According to HSE06 + SOC, the In0.125Al0.1875Ga0.6875Sb/InAs heterojunction, strained to InAs (001) has an electron barrier from In0.125Al0.1875Ga0.6875Sb into InAs of -1.01 eV, a hole barrier from In0.125Al0.1875Ga0.6875Sb into InAs of 0.574 eV, a theoretical bandgap of In0.125Al0.1875Ga0.6875Sb of 0.732 eV and a theoretical bandgap of InAs of 0.300 eV. According to HSE06 + SOC, the MgS/Zn0.5625Cd0.4375S heterojunction, strained to ZnSe (001) has an electron barrier from MgS into Zn0.5625Cd0.4375S of -0.946 eV, a hole barrier from MgS into Zn0.5625Cd0.4375S of -0.992 eV, a theoretical bandgap of MgS of 4.54 eV and a theoretical bandgap of Zn0.5625Cd0.4375S of 2.60 eV. According to HSE06 + SOC, CdSe/Zn0.5625Cd0.4375Te on ZnTe(001) has an electron barrier from CdSe into Zn0.5625Cd0.4375Te of 1.06 eV, a hole barrier from CdSe into Zn0.5625Cd0.4375Te of -0.884 eV, a theoretical bandgap of CdSe of 1.38 eV and a theoretical bandgap of Zn0.5625Cd0.4375Te of 1.56 eV. According to HSE06 + SOC, the InAs0.5625P0.4375/In0.9375Ga0.0625As0.4375P0.5625 heterojunction, strained to InP (001) has an electron barrier from InAs0.5625P0.4375 into In0.9375Ga0.0625As0.4375P0.5625 of 0.0653 eV, a hole barrier from InAs0.5625P0.4375 into In0.9375Ga0.0625As0.4375P0.5625 of 0.0891 eV, a theoretical bandgap of InAs0.5625P0.4375 of 0.767 eV and a theoretical bandgap of In0.9375Ga0.0625As0.4375P0.5625 of 0.921 eV. According to HSE06 + SOC, Zn0.4375Cd0.5625Se/Hg0.1875Cd0.0625Mg0.75Se on Zn0.375Cd0.625Se(001) has an electron barrier from Zn0.4375Cd0.5625Se into Hg0.1875Cd0.0625Mg0.75Se of 0.273 eV, a hole barrier from Zn0.4375Cd0.5625Se into Hg0.1875Cd0.0625Mg0.75Se of 0.378 eV, a theoretical bandgap of Zn0.4375Cd0.5625Se of 1.67 eV and a theoretical bandgap of Hg0.1875Cd0.0625Mg0.75Se of 2.32 eV. At the HSE06 + SOC level, the Si0.3125Ge0.6875/Si0.6875Ge0.3125 heterojunction, strained to Si (001) shows an electron barrier from Si0.3125Ge0.6875 into Si0.6875Ge0.3125 of -0.145 eV, a hole barrier from Si0.3125Ge0.6875 into Si0.6875Ge0.3125 of 0.390 eV, a theoretical bandgap of Si0.3125Ge0.6875 of 0.651 eV and a theoretical bandgap of Si0.6875Ge0.3125 of 0.896 eV. According to a dielectric-dependent hybrid + SOC, the LaScO3/LaYO3 heterojunction, strained to Ba0.5Pb0.5Zr0.25Sn0.75O3 (001) (remark: this method failed a lab check: barrier for electrons) has an electron barrier from LaScO3 into LaYO3 of 0.647 eV. At the HSE06 + SOC level, the In0.875Al0.125As/InAs0.4375P0.5625 heterojunction, strained to InAs0.4375P0.5625 (001) shows an electron barrier from In0.875Al0.125As into InAs0.4375P0.5625 of 0.0908 eV, a hole barrier from In0.875Al0.125As into InAs0.4375P0.5625 of 0.202 eV, a theoretical bandgap of In0.875Al0.125As of 0.583 eV and a theoretical bandgap of InAs0.4375P0.5625 of 0.876 eV. At the HSE06 + SOC level, Ge/In0.25Ga0.75P on GaAs(110) (remark: this method failed a lab check: barrier for electrons) shows an electron barrier from Ge into In0.25Ga0.75P of 0.233 eV. At the HSE06 + SOC level, the GaAs0.1875Sb0.8125/GaAs0.75Sb0.25 heterojunction, strained to InP (001) shows an electron barrier from GaAs0.1875Sb0.8125 into GaAs0.75Sb0.25 of -0.397 eV, a hole barrier from GaAs0.1875Sb0.8125 into GaAs0.75Sb0.25 of 0.367 eV, a theoretical bandgap of GaAs0.1875Sb0.8125 of 0.630 eV and a theoretical bandgap of GaAs0.75Sb0.25 of 0.600 eV. At the HSE06 + SOC level, Zn0.4375Cd0.5625Se/Cd0.6875Mg0.3125Se on Zn0.625Cd0.375Se(001) shows an electron barrier from Zn0.4375Cd0.5625Se into Cd0.6875Mg0.3125Se of 0.0566 eV, a hole barrier from Zn0.4375Cd0.5625Se into Cd0.6875Mg0.3125Se of 0.171 eV, a theoretical bandgap of Zn0.4375Cd0.5625Se of 1.67 eV and a theoretical bandgap of Cd0.6875Mg0.3125Se of 1.90 eV. According to HSE06 + SOC, In0.75Ga0.25As/In0.1875Al0.3125Ga0.5As0.8125P0.1875 on In0.5Al0.5As(001) has an electron barrier from In0.75Ga0.25As into In0.1875Al0.3125Ga0.5As0.8125P0.1875 of 0.658 eV, a hole barrier from In0.75Ga0.25As into In0.1875Al0.3125Ga0.5As0.8125P0.1875 of 0.161 eV, a theoretical bandgap of In0.75Ga0.25As of 0.450 eV and a theoretical bandgap of In0.1875Al0.3125Ga0.5As0.8125P0.1875 of 1.27 eV. According to HSE06 + SOC, the In0.375Ga0.625As0.875P0.125/In0.625Ga0.375As heterojunction, strained to InP (001) has an electron barrier from In0.375Ga0.625As0.875P0.125 into In0.625Ga0.375As of -0.140 eV, a hole barrier from In0.375Ga0.625As0.875P0.125 into In0.625Ga0.375As of -0.00710 eV, a theoretical bandgap of In0.375Ga0.625As0.875P0.125 of 0.683 eV and a theoretical bandgap of In0.625Ga0.375As of 0.536 eV. According to HSE06 + SOC, Zn0.5625Cd0.4375Se/Zn0.625Cd0.3125Mg0.0625Se on Zn0.875Cd0.125Se(001) has an electron barrier from Zn0.5625Cd0.4375Se into Zn0.625Cd0.3125Mg0.0625Se of 0.136 eV, a hole barrier from Zn0.5625Cd0.4375Se into Zn0.625Cd0.3125Mg0.0625Se of 0.0638 eV, a theoretical bandgap of Zn0.5625Cd0.4375Se of 1.78 eV and a theoretical bandgap of Zn0.625Cd0.3125Mg0.0625Se of 1.98 eV. According to HSE06 + SOC, the GaAs0.75Sb0.25/In0.125Al0.625Ga0.25As heterojunction, strained to GaAs (001) has an electron barrier from GaAs0.75Sb0.25 into In0.125Al0.625Ga0.25As of 0.233 eV, a hole barrier from GaAs0.75Sb0.25 into In0.125Al0.625Ga0.25As of 0.679 eV, a theoretical bandgap of GaAs0.75Sb0.25 of 0.941 eV and a theoretical bandgap of In0.125Al0.625Ga0.25As of 1.85 eV. At the a dielectric-dependent hybrid + SOC level, Sr0.5Pb0.5HfO3/PbSnO3 on PrScO3(001) (remark: this method failed a lab check: barrier for electrons) shows an electron barrier from Sr0.5Pb0.5HfO3 into PbSnO3 of -1.42 eV. According to HSE06 + SOC, In0.1875Al0.3125Ga0.5As/In0.5625Al0.1875Ga0.25As on In0.1875Al0.3125Ga0.5As(001) has an electron barrier from In0.1875Al0.3125Ga0.5As into In0.5625Al0.1875Ga0.25As of -0.366 eV, a hole barrier from In0.1875Al0.3125Ga0.5As into In0.5625Al0.1875Ga0.25As of -0.189 eV, a theoretical bandgap of In0.1875Al0.3125Ga0.5As of 1.49 eV and a theoretical bandgap of In0.5625Al0.1875Ga0.25As of 0.932 eV. At the a dielectric-dependent hybrid + SOC level, the β-Al0.75In0.25GaO3/β-Al0.25In0.5Ga1.25O3 heterojunction, strained to β-Al0.5In0.5GaO3 (010) shows an electron barrier from β-Al0.75In0.25GaO3 into β-Al0.25In0.5Ga1.25O3 of -0.697 eV, a theoretical bandgap of β-Al0.75In0.25GaO3 of 5.34 eV and a theoretical bandgap of β-Al0.25In0.5Ga1.25O3 of 4.56 eV. At the HSE06 + SOC level, ZnO/Cd0.125Zn0.875O on ZnO(0001) shows an electron barrier from ZnO into Cd0.125Zn0.875O of -0.299 eV, a theoretical bandgap of ZnO of 2.47 eV and a theoretical bandgap of Cd0.125Zn0.875O of 2.12 eV. According to HSE06 + SOC, the Al0.125Ga0.875N/AlN heterojunction, strained to AlN (0001) has an electron barrier from Al0.125Ga0.875N into AlN of 1.27 eV, a theoretical bandgap of Al0.125Ga0.875N of 3.58 eV and a theoretical bandgap of AlN of 5.64 eV. According to a dielectric-dependent hybrid + SOC, the KNbO3/CaSnO3 heterojunction, strained to SrTiO3 (001) (remark: this method failed a lab check: barrier for electrons) has an electron barrier from KNbO3 into CaSnO3 of 1.52 eV. According to HSE06 + SOC, the GaAs0.5P0.5/In0.1875Ga0.8125As0.8125P0.1875 heterojunction, strained to GaAs0.5P0.5 (001) has an electron barrier from GaAs0.5P0.5 into In0.1875Ga0.8125As0.8125P0.1875 of -0.389 eV, a hole barrier from GaAs0.5P0.5 into In0.1875Ga0.8125As0.8125P0.1875 of -0.299 eV, a theoretical bandgap of GaAs0.5P0.5 of 2.00 eV and a theoretical bandgap of In0.1875Ga0.8125As0.8125P0.1875 of 1.32 eV. At the HSE06 + SOC level, the In0.25Ga0.75As/InAs0.625P0.375 heterojunction, strained to InP (001) shows an electron barrier from In0.25Ga0.75As into InAs0.625P0.375 of -0.0492 eV, a hole barrier from In0.25Ga0.75As into InAs0.625P0.375 of 0.138 eV, a theoretical bandgap of In0.25Ga0.75As of 0.609 eV and a theoretical bandgap of InAs0.625P0.375 of 0.697 eV. At the a dielectric-dependent hybrid + SOC level, the β-AlGaO3/β-Al0.75Ga1.25O3 heterojunction, strained to β-Al0.5Ga1.5O3 (010) shows an electron barrier from β-AlGaO3 into β-Al0.75Ga1.25O3 of -0.325 eV, a theoretical bandgap of β-AlGaO3 of 6.26 eV and a theoretical bandgap of β-Al0.75Ga1.25O3 of 5.91 eV.